First-principles data

SCAN run on ordered CdS0.5Se0.25Te0.25 [#156] (remark: doubtful: it includes the strain energy of another functional's geometry) finished: ΔEf = -0.7 eV atom⁻¹
DFT-PBE run on silver lithium selenide AgLiSe [#123] finished: ΔEf = -0.5 eV atom⁻¹
rVV10 run on SrAlSiH [P3m1] finished: ΔEf = -0.5 eV atom⁻¹
DFT (LDA) run on 1T-TiTe2 [#164] (remark: doubtful: it includes the strain energy of another functional's geometry) finished: ΔEf = -0.7 eV atom⁻¹; vs experimental value: formation enthalpy -50.9 kcal/mol
revTPSS run on GeInSbS4 [#119] (remark: doubtful: it includes the strain energy of another functional's geometry) finished: ΔEf = -0.3 eV atom⁻¹
r2SCAN+rVV10 run on Al2NP [#38] finished: ΔEf = -0.4 eV atom⁻¹
DFT-r2SCAN run on gold scandium telluride AuScTe2 [#164] finished: ΔEf = -0.8 eV atom⁻¹
SevenNet-0 (machine-learned potential) run on calcium titanium tin oxide Ca2TiSnO6 [#123] finished: ΔEf = -2.6 eV atom⁻¹
DFT (LDA) run on Ti2Ru4PtAl3 intermetallic [#160] finished: ΔEf = -0.9 eV atom⁻¹
WC run on MoGa4 intermetallic [#71] (remark: doubtful: it includes the strain energy of another functional's geometry) finished: ΔEf = 0.1 eV atom⁻¹
DFT-PBE run on palladium lead silicide Pd4PbSi [#59] finished: ΔEf = -0.4 eV atom⁻¹
DFT (LDA) run on scandium indium aluminum nitride ScInAlN3 [#107] finished: ΔEf = -1.1 eV atom⁻¹
MACE-MPA-0 (machine-learned potential) run on Ge2Sb2Se2Te3 [#8] finished: ΔEf = -0.1 eV atom⁻¹
DFT-r2SCAN run on ruthenium palladium nickel germanide RuPdNi2Ge4 [#6] (remark: doubtful: it includes the strain energy of another functional's geometry) finished: ΔEf = -0.3 eV atom⁻¹
DFT-r2SCAN run on cobalt nickel silicide CoNi3Si8 [#65] (remark: doubtful: it includes the strain energy of another functional's geometry) finished: ΔEf = -0.4 eV atom⁻¹
DFT-r2SCAN run on PdCo2Pt3Ni2 intermetallic [#99] (remark: doubtful: it includes the strain energy of another functional's geometry) finished: ΔEf = -0.1 eV atom⁻¹
DFT-PBE run on Cu2GaAlS4 [I-4] finished: ΔEf = -0.7 eV atom⁻¹
WC run on α-WO3 [#129] finished: ΔEf = -2.2 eV atom⁻¹; vs experimental value: WO3 (P21/c): formation enthalpy -200.84 kcal/mol (298 K, yellow form)
PET-OMat-S (machine-learned potential) run on ordered In1.5Al1.5N2Sb [#156] (remark: doubtful: it includes the strain energy of another functional's geometry) finished: ΔEf = -0.5 eV atom⁻¹
r2SCAN+D3(BJ) run on AlB3N3As [#25] finished: ΔEf = -0.4 eV atom⁻¹
DFT-PBE run on GaScBN3 [P3m1] (remark: doubtful: it includes the strain energy of another functional's geometry) finished: ΔEf = -0.6 eV atom⁻¹
MACE-MPA-0 (machine-learned potential) run on ZnMnTe2 [Pmmm] finished: ΔEf = -0.2 eV atom⁻¹
DFT-r2SCAN run on platinum nickel silicide PtNiSi [#119] finished: ΔEf = -0.6 eV atom⁻¹
revPBE run on ZrVSiGe [#6] (remark: doubtful: it includes the strain energy of another functional's geometry) finished: ΔEf = -0.4 eV atom⁻¹
rev-vdW-DF2 run on NbSbBr [P3m1] finished: ΔEf = -0.4 eV atom⁻¹
SevenNet-l3i5 (machine-learned potential) run on TiPt3Se4Te4 [P3m1] (remark: doubtful: it includes the strain energy of another functional's geometry) finished: ΔEf = -0.4 eV atom⁻¹
r2SCAN+D3(BJ) run on copper selenide CuSe [#216] finished: ΔEf = -0.2 eV atom⁻¹; vs experimental value: CuSe (α, P63/mmc): formation enthalpy -39.5 kJ/mol (298.15 K, direct synthesis calorimetry)
PET-OMat-S (machine-learned potential) run on indium aluminum phosphide In5AlP6 [#71] finished: ΔEf = 0.2 eV atom⁻¹
DFT-r2SCAN run on ordered Hf0.5Zr0.5S0.5Se1.5 [#156] (remark: doubtful: it includes the strain energy of another functional's geometry) finished: ΔEf = -1.6 eV atom⁻¹
DFT-PBEsol run on ordered Cd0.25Mg0.75O [#8] finished: ΔEf = -2.3 eV atom⁻¹
DFT-r2SCAN run on SiGa [#186] finished: ΔEf = 0.3 eV atom⁻¹
DFT-PBEsol run on Sc2FeO3S [P-6m2] finished: ΔEf = -2.3 eV atom⁻¹